r²SCAN+rVV10 gives Sr on B's site in h-BN [P63/mmc] a Bader charge of the Sr atom in charge state +1 of 1.55 e, a Bader charge of the Sr atom in charge state 0 of 1.51 e and a Bader charge of the Sr atom in charge state -1 of 1.48 e.